According to HSE06 on r2SCAN geometries, an O atom (bonded to 2 In and 1 Zn; 3.37 Å from the defect) at interstitial H (charge -1; as H on metal; nearest metals Zn at 1.7 Å, In at 1.9 Å, In at 3.4 Å, Zn at 3.5 Å and Ga at 3.5 Å) in amorphous InGaZnO4 of low density (4.75 g/cm³) (remark: such values missed their lab check; a learned potential made the glass; usually not the lowest form at this charge; includes a lasting rearrangement of the glass) has a ¹⁷O QCC (C_Q) of 3.28 MHz.